Q: What does HSE06 give for Sc on Hf's site next to a vacancy of O in monoclinic HfO2 (P21/c) (on the O site with 3 Hf neighbours at a mean 2.08 Å, net spin 0 μB at charge +1 and 1 μB at charge 0, in a metastable form at charge 0) (remark: the host also self-traps holes; such energies were too low in their lab check)?
A: The vertical emission energy for radiative hole capture at charge state 0 is 2.81 eV and the vertical photoionization energy for hole emission from charge state +1 is 5.35 eV.

Q: What does DD-r2SCAN give for an interstitial F atom adjacent to Zn on a lattice site (F$_{i}$–Zn$_{Si}$) in silicon (Si) (spin magnetic moments of 2 and 1 μB in charge states +1 and 0, respectively) (remark: the spin is unsure; such values missed their lab check)?
A: The vertical transition energy for radiative electron capture, initial charge state +1 is 0.95 eV and the vertical photoionization energy for hole emission from charge state +1 is 0.19 eV.

Task: estimate the r2SCAN result for vanadium (V, which isn't a vacancy) on Si's site next to a vacancy of Si in 4H-SiC (P63mc) (on the hexagonal site of Si and the quasi-cubic site of Si, net spin 0 μB at charge +1 and 1 μB at charge 0, in a metastable form at charge +1) (remark: the same atoms are lower as another defect; the spin is unsure; may be a broken-symmetry spin state; one charge would lose its carrier to a band; such energies were too low in their lab check).
Answer: vertical transition energy for radiative electron capture, initial charge state +1 2.45 eV and vertical photoionization energy for hole emission from charge state +1 0.15 eV